First-principles data

r2SCAN meta-GGA predicts that double perovskite barium indium tantalate has a strongest infrared line of 574 cm-1, a strongest infrared line's intensity of 3752 km/mol, a total infrared intensity of 10451 km/mol and a highest polar longitudinal frequency of 707 cm-1.